Calculated properties

With PET-OMat-S (machine-learned potential), we obtain for Cu4Al3GaGe4 in I4mm a volume of 16.0 Å^3/atom.

Calculations on hexagonal Ni₂Nd₂GeSi in P6̄m2 with r2SCAN yield a ΔEf of -0.73 eV/atom.